{"compound": "methylated amorphous SiO2 (a model of SiOCH), with 2.8 Si-CH3 and 1.4 OH per nm²", "system": "reaction Ru(chd)(CO)3 → Ru(chd)(CO)2* + CO (Ru(chd)(CO)3 = tricarbonyl(1,3-cyclohexadiene)ruthenium), 1.45 nm² cell", "method": "ωB97M-V//r²SCAN+rVV10", "remark": "r2SCAN+rVV10 missed its lab check on barriers; one patch of a glass that a learned potential made; the slab may have a lower form", "transition-state energy relative to the adsorbed state [eV]": 1.59, "ΔE_TS (vs. separated reactants) [eV]": 0.89}
{"compound": "cubic silicon", "space_group": "Fd-3m, #227", "system": "under uniaxial tension along [211], all other stress components relaxed", "method": "r2SCAN", "transverse strain perpendicular to the loading direction and to [01-1] at 1% tensile strain [%]": -0.2, "transverse strain perpendicular to the loading direction and to [01-1] at 2.5% tensile strain [%]": -0.4, "transverse strain perpendicular to the loading direction and to [01-1] at 5% tensile strain [%]": -0.8, "transverse strain perpendicular to the loading direction and to [01-1] at 7.5% tensile strain [%]": -1.2, "transverse strain perpendicular to the loading direction and to [01-1] at 10% tensile strain [%]": -1.6, "transverse strain perpendicular to the loading direction and to [01-1] at 12.5% tensile strain [%]": -2.0}